Computed values

| crystal | symmetry | method | remark | magnetic moment per atom [μB/atom] |
|---|---|---|---|---|
| Pa2ZnAl3 | No. 194 | DFT (r2SCAN) | the magnetic order is undecided | 0.20 |
| YbZn2P2 | No. 164 | DFT (r2SCAN) | - | 0.00 |
| YZnGe | P63/mmc | DFT (r2SCAN) | - | 0.00 |
| ScNb2C3 | No. 164 | DFT (r2SCAN) | - | 0.00 |
| Zr4CuO2 | No. 63 | DFT-PBEsol | - | 0.00 |
| KNb3O8 | P21/c | hybrid DFT (HSE06) | - | 0.00 |
| AgCuTiTe3 | No. 12 | DFT (r2SCAN) | - | 0.00 |
| DyAl2Ge2 | No. 164 | DFT (r2SCAN) | 4f moments left out | 0.00 |
| SmAg2Zn3 | P6/mmm | DFT (r2SCAN) | 4f moments left out | 0.00 |
| ordered W0.625Mo0.375 | No. 123 | DFT (r2SCAN) | - | 0.00 |
| K2CeCu2S4 | No. 12 | DFT (r2SCAN) | - | 0.00 |
| Sc2CuSi2 | No. 12 | DFT (r2SCAN) | the magnetic order is undecided | 0.08 |
| Y3Zn4Si4 | No. 71 | DFT (r2SCAN) | - | 0.00 |
| ZrTaNi6 | P-6m2 | DFT (r2SCAN) | - | 0.00 |
| olivine Fe2SiSe4 | - | DFT (r2SCAN) | - | 0.00 |
| Ra3Ru2O9 | No. 167 | DFT (r2SCAN) | - | 0.29 |
| Ba8Pt3P | No. 166 | DFT (r2SCAN) | - | 0.00 |
| La5IrSe4 | No. 139 | r2SCAN+rVV10 | - | 0.00 |
| Fe3GaSn2 | No. 191 | DFT (r2SCAN) | - | 0.00 |
| CuHgMn2O6 | No. 12 | HSEsol | - | 0.00 |
| cubic Laves phase TiCo2 | - | DFT (r2SCAN) | - | 0.69 |
| BaSr2OsO6(O2) | No. 10 | DFT (r2SCAN) | - | 0.00 |
| Sc5SiSe4 | No. 87 | DFT (r2SCAN) | - | 0.00 |
| Ba2YBiO6 | No. 225 | HSE06+D3 | - | 0.00 |